Calculated properties

At the PBE+D3(BJ) level, a freestanding sheet of Bi₂Se₂Te (2L, parallel, top-layer Se over bottom-layer Te) shows an electron affinity of 4.78 eV. At the HSE06@PBE level, a freestanding sheet of PtTe₂ (2L, θ = 180°, Te atop Te) shows an electron affinity of 4.17 eV. According to DFT-PBE, a freestanding sheet of PtSSe (bilayer, one layer rotated by 180°, Se directly above S) (remark: doubtful) has an electron affinity of 5.43 eV. At the hybrid DFT (HSE06) level, a freestanding sheet of GeSb₂Te₄ (2L, θ = 180°, Te aligned over a deeper Te atom) (remark: doubtful: the step to a band edge, which was taken from another method's bands, may not hold here) shows an electron affinity of 4.13 eV.